monoclinic HfO2 (P21/c), Y on Hf's site next to interstitial Li, charge +1, spin 1/2, about C1 symmetry, nucleus: Y with 7 O at 2.16 to 2.35 Å, part of the defect, 2.28 Å from the atom with the most spin; PBEsol on HSE06 geometries (remark: a lower, rearranged state exists); ∫(ρ↑ − ρ↓) dV over the atom's Voronoi cell -0.004 electrons
zinc-blende GaP, Hg substituting for Ga, charge 0, spin 1/2, about Cs symmetry, nucleus: P with 3 Ga at 2.32 to 2.35 Å and 1 Hg at 2.48 Å, 4.05 Å from the atom with the most spin, mean of 2 alike; HSE06 (remark: probably depends on the cell's size; sensitive to the k-mesh); ∫(ρ↑ − ρ↓) dV over the atom's Voronoi cell 0.057 electrons; s-orbital spin population in the atom's PAW sphere 0.001 electrons; atomic p spin population ρp (PAW sphere) 0.035 electrons; d-orbital spin population in the atom's PAW sphere 0.001 electrons
ordered Hf0.5Zr0.5O2 (Pc), defect pair of Y substituting for Hf and a H interstitial defect, polar orthorhombic phase, Hf and Zr in alternate (001) planes, charge -1, spin 1/2, about C1 symmetry, nucleus: Y with 7 O at 2.16 to 2.38 Å and 1 H at 2.41 Å, part of the defect, 3.39 Å from the atom with the most spin; DD-PBE0 on HSE06 geometries (remark: this charge is never the stable one); ∫(ρ↑ − ρ↓) dV over the atom's Voronoi cell 0.022 electrons
3C-SiC, defect pair of a C-on-Si antisite and O substituting for C, 3C polytype, charge +1, spin 1/2, about C3v symmetry, nucleus: Si with 4 C at 1.87 to 1.92 Å, 2.67 Å from the atom with the most spin, mean of 3 alike; HSE06; ∫(ρ↑ − ρ↓) dV over the atom's Voronoi cell 0.032 electrons; s-orbital spin population in the atom's PAW sphere 0.005 electrons; atomic p spin population ρp (PAW sphere) 0.008 electrons; d-orbital spin population in the atom's PAW sphere 0.006 electrons
C (Fd-3m), defect pair of a substitutional Al dopant and a substitutional B dopant, charge +1, spin 1/2, about Cs symmetry, nucleus: C with 4 C at 1.53 to 1.54 Å, 2.37 Å from the atom with the most spin, mean of 2 alike; r2SCAN on HSE06 geometries (remark: probably depends on the cell's size); ∫(ρ↑ − ρ↓) dV over the atom's Voronoi cell 0.028 electrons
baddeleyite (ZrO2), defect pair of Ge substituting for Zr and Hf substituting for Zr, charge -1, spin 1/2, about C1 symmetry, nucleus: Hf with 7 O at 2.04 to 2.27 Å, part of the defect, 3.06 Å from the atom with the most spin; r2SCAN on HSE06 geometries (remark: this charge is never the stable one); ∫(ρ↑ − ρ↓) dV over the atom's Voronoi cell 0.001 electrons
zinc-blende GaAs (F-43m), defect pair of a Ga-on-As antisite and S substituting for As, charge +1, spin 1, about Cs symmetry, nucleus: Ga with 1 Ga at 2.39 Å, 2 As at 2.47 Å and 1 S at 2.50 Å, 2.39 Å from the atom with the most spin; DD-PBE0 on HSE06 geometries (remark: the ground state is unsure); ∫(ρ↑ − ρ↓) dV over the atom's Voronoi cell 0.013 electrons
A-La2O3, defect pair of F substituting for O and Hf substituting for La, charge -1, spin 1/2, on the O site with 6 La at a mean 2.73 Å, about C1 symmetry, nucleus: La with 7 O at 2.32 to 2.79 Å, 6.68 Å from the atom with the most spin; HSE06 (remark: the cell is far too small for this state); ∫(ρ↑ − ρ↓) dV over the atom's Voronoi cell 0.004 electrons; d-orbital spin population in the atom's PAW sphere 0.002 electrons; f-orbital spin population in the atom's PAW sphere 0.002 electrons
tetragonal SrTiO3 (I4/mcm), Ag on Ti's site, charge -2, spin 1/2, about Ci symmetry, nucleus: Ti with 6 O at 1.84 to 2.01 Å, 3.89 Å from the atom with the most spin, mean of 2 alike; PBEsol on HSE06 geometries (remark: some of the distortion may be the host's own); ∫(ρ↑ − ρ↓) dV over the atom's Voronoi cell 0.024 electrons
diamond cubic Si (Fd-3m), Bi on Si's site next to interstitial N, charge +1, spin 1/2, about Cs symmetry, nucleus: Si with 3 Si at 2.34 Å and 1 Bi at 2.71 Å, 6.0 Å from the atom with the most spin; HSE06 (remark: sensitive to the k-mesh); ∫(ρ↑ − ρ↓) dV over the atom's Voronoi cell 0.174 electrons; s-orbital spin population in the atom's PAW sphere 0.009 electrons; atomic p spin population ρp (PAW sphere) 0.065 electrons
wurtzite ZnO (P63mc), Ag on Zn's site next to Mg on Zn's site, charge +1, spin 1, about C1 symmetry, nucleus: Ag with 4 O at 2.08 to 2.13 Å, part of the defect and with the most spin; r2SCAN on HSE06 geometries; ∫(ρ↑ − ρ↓) dV over the atom's Voronoi cell 0.539 electrons
quartz (SiO2) (P3221), defect pair of P substituting for Si and S substituting for O, charge 0, spin 1/2, about C1 symmetry, nucleus: Si with 3 O at 1.61 to 1.62 Å and 1 S at 2.06 Å, 3.32 Å from the atom with the most spin; PBEsol on HSE06 geometries (remark: this charge is never the stable one); ∫(ρ↑ − ρ↓) dV over the atom's Voronoi cell 0.010 electrons
cubic InP (F-43m), defect pair of Se substituting for P and a P monovacancy, charge +1, spin 1/2, about C1 symmetry, nucleus: Se with 4 In at 2.67 to 3.10 Å, part of the defect, 6.17 Å from the atom with the most spin; PBEsol on HSE06 geometries (remark: this charge is never the stable one); ∫(ρ↑ − ρ↓) dV over the atom's Voronoi cell 0.019 electrons
wurtzite AlN (P63mc), defect pair of Be substituting for Al and an Al monovacancy, charge -1, spin 3/2, about Cs symmetry, nucleus: Al with 4 N at 1.87 to 1.91 Å, 1.87 Å from the atom with the most spin, mean of 2 alike; DD-PBE0 on HSE06 geometries (remark: a state with opposed spins is lower; the ground state is unsure); ∫(ρ↑ − ρ↓) dV over the atom's Voronoi cell 0.001 electrons
diamond-cubic Ge (Fd-3m), Bi on Ge's site next to a vacancy of Ge, at the measured lattice, charge -2, spin 1/2, about Cs symmetry, nucleus: Ge with 4 Ge at 2.45 to 2.48 Å, 4.26 Å from the atom with the most spin, mean of 2 alike; HSE06 (remark: probably depends on the cell's size; sensitive to the k-mesh); ∫(ρ↑ − ρ↓) dV over the atom's Voronoi cell 0.032 electrons; s-orbital spin population in the atom's PAW sphere 0.002 electrons; atomic p spin population ρp (PAW sphere) 0.018 electrons; d-orbital spin population in the atom's PAW sphere 0.001 electrons
hafnon (HfSiO4), defect pair of La substituting for Hf and a H interstitial defect, charge -1, spin 1/2, about C1 symmetry, nucleus: La with 8 O at 2.31 to 2.50 Å and 1 H at 2.62 Å, part of the defect, 2.62 Å from the atom with the most spin; PBEsol on HSE06 geometries (remark: this charge is never the stable one); ∫(ρ↑ − ρ↓) dV over the atom's Voronoi cell 0.000 electrons
tetragonal rutile SnO2, Os substituting for Sn, charge +3, spin 1/2, about D2h symmetry, nucleus: Sn with 6 O at 2.03 to 2.23 Å, 3.8 Å from the atom with the most spin, mean of 4 alike; HSE06; ∫(ρ↑ − ρ↓) dV over the atom's Voronoi cell 0.002 electrons; atomic p spin population ρp (PAW sphere) 0.001 electrons; d-orbital spin population in the atom's PAW sphere 0.002 electrons
zinc-blende Si0.5Ge0.5, Fe substituting for Si, an ordered alloy, charge -2, spin 2, about Td symmetry, nucleus: Ge with 3 Si at 2.38 to 2.39 Å and 1 Fe at 2.43 Å, 2.43 Å from the atom with the most spin, mean of 4 alike; r2SCAN on HSE06 geometries; ∫(ρ↑ − ρ↓) dV over the atom's Voronoi cell 0.105 electrons
beta-Ga2O3 (C2/m), Fe on Ga's site next to Li on Ga's site, charge -1, spin 2, on the Ga site with 4 O at a mean 1.84 Å and the Ga site with 6 O at a mean 2.00 Å, about C1 symmetry, nucleus: Fe with 6 O at 1.70 to 2.12 Å, part of the defect and with the most spin; DD-PBE0 on HSE06 geometries; ∫(ρ↑ − ρ↓) dV over the atom's Voronoi cell 3.583 electrons
β-Si3N4, defect pair of a Si-on-N antisite and Ti substituting for Si, charge +2, spin 3/2, on the N site with 3 Si at a mean 1.74 Å, about Cs symmetry, nucleus: Ti with 5 N at 2.34 to 2.75 Å and 3 Si at 2.56 to 2.66 Å, part of the defect and with the most spin; PBEsol on HSE06 geometries (remark: the ground state is unsure); ∫(ρ↑ − ρ↓) dV over the atom's Voronoi cell 2.062 electrons
anatase TiO2 (I41/amd), vanadium substituting for Ti, charge 0, spin 1/2, about Cs symmetry, nucleus: Ti with 6 O at 1.90 to 1.99 Å, 3.01 Å from the atom with the most spin, mean of 2 alike; r2SCAN on HSE06 geometries; ∫(ρ↑ − ρ↓) dV over the atom's Voronoi cell 0.007 electrons